Calculated properties

DFT-HSE06 gives a (11-20) slab of Pb2CdSeTe2 (space group #156) (6.6-Å-thick slab) an E_surf of 0.32 J/m2. DFT-r2SCAN gives a (110) slab of NbRu5Si4 (space group #123) (8.2-Å-thick slab) an E_surf of 2.10 J/m2. r2SCAN+SOC predicts that the (010) surface of Cs2SnZn2Te4 (space group C2/m) (9.0 Å film) (remark: doubtful: it includes the strain energy of another functional's geometry) has an E_surf of 0.22 J/m2. DFT-PBEsol predicts that the (001) surface of NiBi2 (space group Pa-3) (9.7 Å film) has an E_surf of 0.41 J/m2. PET-OMat-S (machine-learned potential) gives a (11-20) slab of Co2AgAl (space group #187) (8.0-Å-thick slab) an E_surf of 1.30 J/m2. DFT-r2SCAN predicts that a (10-10) slab of Ti6MnP2 (space group #189) (11.7-Å-thick slab) (remark: doubtful: the reference from which the result counts may be unsound) has an E_surf of 1.70 J/m2. r2SCAN+D3(BJ) predicts that a (110) slab of ZrTi2Nb2N5 (space group #107) (8.7-Å-thick slab) has an E_surf of 1.75 J/m2. DFT-r2SCAN gives a (001) slab of Co2PtNi2 (space group #12) (12.1-Å-thick slab) (remark: doubtful: it includes the strain energy of another functional's geometry) an E_surf of 2.42 J/m2. DFT-PBEsol predicts that a (110) slab of Ba2CdAsBi (space group #36) (9.1-Å-thick slab) has an E_surf of 0.65 J/m2. MACE-MPA-0 (machine-learned potential) predicts that a (010) slab of ZnInGeAs3 (space group #8) (4.1-Å-thick slab) has an E_surf of 0.42 J/m2. DFT-PBEsol gives a (11-20) slab of HgGeS (space group #156) (10.7-Å-thick slab) an E_surf of 0.24 J/m2. DFT-HSE06 predicts that a (10-10) slab of Pt2Pd7 (space group #189) (19.7-Å-thick slab) (remark: doubtful: it includes the strain energy of another functional's geometry) has an E_surf of 1.41 J/m2. r2SCAN+D4 gives a (11-20) slab of NaBeP (space group #194) (9.2-Å-thick slab) (remark: doubtful: it includes the strain energy of another functional's geometry) an E_surf of 1.06 J/m2. DFT-r2SCAN predicts that a (10-10) slab of Ti6N2O (space group #162) (8.9-Å-thick slab) has an E_surf of 2.83 J/m2. SevenNet-l3i5 (machine-learned potential) gives a (010) slab of In4AlP2Sb3 (space group #8) (4.4-Å-thick slab) an E_surf of 0.36 J/m2. DFT-PBEsol predicts that the (001) surface of NiSiO3 (space group C2/c) (7.3 Å film) (remark: doubtful: the cells may differ in a second way, such as a distortion that only some of them made, so their differences needn't come from the stated change) has an E_surf of 1.18 J/m2. DFT-HSE06 gives the (11-20) surface of Hf2ZnC (space group R-3m) (4.9 Å film) (remark: doubtful: it includes the strain energy of another functional's geometry) an E_surf of 2.48 J/m2. SevenNet-l3i5 (machine-learned potential) predicts that a (100) slab of ZrNi2In5 (space group #139) (4.3-Å-thick slab) has an E_surf of 0.74 J/m2. MACE-MPA-0 (machine-learned potential) predicts that the (110) surface of Nb8V2Mo (space group C2/m) (8.7 Å film) has an E_surf of 2.37 J/m2. MS-PBEl gives a (100) slab of Ca2Pd3Sb2 (space group #12) (9.9-Å-thick slab) (remark: doubtful: it includes the strain energy of another functional's geometry) an E_surf of 0.70 J/m2. r2SCAN+D3(BJ) gives a (11-20) slab of Hf2TiNbN4 (space group #160) (6.2-Å-thick slab) (remark: doubtful: it includes the strain energy of another functional's geometry) an E_surf of 3.06 J/m2. SevenNet-0 (machine-learned potential) gives the (10-10) surface of RbVBr3 (space group P63/mmc) (6.3 Å film) an E_surf of 0.04 J/m2. SevenNet-l3i5 (machine-learned potential) predicts that a (110) slab of ZrTi2Fe3 (space group #123) (8.4-Å-thick slab) has an E_surf of 1.63 J/m2. SevenNet-l3i5 (machine-learned potential) gives a (101) slab of Sc4TiIr5 (space group #123) (12.2-Å-thick slab) an E_surf of 1.88 J/m2. DFT-HSE06 predicts that a (100) slab of La2Ni2Ga (space group #127) (3.6-Å-thick slab) (remark: doubtful: it includes the strain energy of another functional's geometry) has an E_surf of 1.00 J/m2. DFT-r2SCAN gives a (11-20) slab of MnFePdNi (space group #156) (3.8-Å-thick slab) an E_surf of 1.84 J/m2. DFT-PBEsol predicts that the (010) surface of Ag2In5Sn (space group Cm) (4.8 Å film) has an E_surf of 0.58 J/m2. DFT-r2SCAN predicts that a (10-10) slab of CaAu2In (space group #194) (12.2-Å-thick slab) has an E_surf of 1.03 J/m2. DFT-HSE06 gives the (10-10) surface of YPd2Sn (space group P63/mmc) (11.8 Å film) (remark: doubtful: it includes the strain energy of another functional's geometry) an E_surf of 1.47 J/m2. PBEsol+D3(BJ) gives a (100) slab of RbCuCl3 (space group #140) (14.1-Å-thick slab) (remark: doubtful: it includes the strain energy of another functional's geometry) an E_surf of 0.33 J/m2. DFT-PBEsol gives a (0001) slab of In2Au2Sn (space group #164) (12.8-Å-thick slab) an E_surf of 0.43 J/m2. DFT-r2SCAN gives a (111) slab of Nb2Ru6B (space group #225) (4.5-Å-thick slab) an E_surf of 2.74 J/m2.